Simulation summary

Q: What does r²SCAN give for Ra2Pt2SiP(1 0 0) (space group P21, monoclinic)?
A: The work function Φ is 2.65 eV.

Task: estimate the GGA-PBE result for the (211) surface of Ca3AuN (space group Pm-3m).
Answer: work function Φ 2.50 eV

Task: estimate the r²SCAN result for LiCuSb(1 1 0) (space group F-43m, cubic).
Answer: work function Φ 4.40 eV

Task: estimate the r²SCAN result for PdPtGe(2 1 1) (space group Pnma, orthorhombic).
Answer: work function Φ 4.86 eV